Calculated properties

ordered SnGe0.5Si1.5C (space group No. 25) | LAK (remark: doubtful: it includes the strain energy of another functional's geometry) | mixing enthalpy with respect to Pmm2 Ge3Si3C2 and Pmm2 Sn3Si3C2 99.20 meV/atom